First-principles data

* HfRuGa in P-62m, #189: DFT (r2SCAN) real permittivity ε′ at 633 nm 9.7, imaginary part of the dielectric function at 633 nm 25